When high-temperature clinoenstatite (MgSiO3) (C2/c) (+2% uniaxial strain along [010]) is calculated with rigid-ion Morse (force field), the ΔE vs. the undeformed cell is 1.160 meV atom⁻¹ and the axial stress under uniaxial loading (tensile positive) is 1.708 GPa.
When GaBP<sub>2</sub> (P-3m1, no. 164) is calculated with optB88-vdW, the N(E) within ~0.2 eV of E<sub>F</sub> is 0.308 states/eV per atom.
We ran PBE on the zirconium titanium cobalt silicide ZrTiCo<sub>2</sub>Si<sub>4</sub> (Pm, no. 6) and found that its N(E) within ~0.2 eV of E<sub>F</sub> is 0.509 states/eV per atom.
We ran PBE on Ti3CN2 (P-3m1) (+0.8% biaxial strain in the (0001) plane) and found that its N(E) within ~0.2 eV of E<sub>F</sub> is 0.398 states/eV per atom, its ΔE vs. the undeformed cell is 2.041 meV atom⁻¹ and its average in-plane stress (tensile positive) is 4.394 GPa.